DFT results

Calculations on triclinic zirconium vanadium molybdenum nitride ZrVMo₂N₄ in P-1 with PET-OMAD-S (machine-learned potential) (remark: doubtful: the cells may differ in a second way, such as a distortion that only some of them made, so their differences needn't come from the stated change) yield an E − E(P2/m order, 44% unlike pairs) of -15.66 meV atom⁻¹.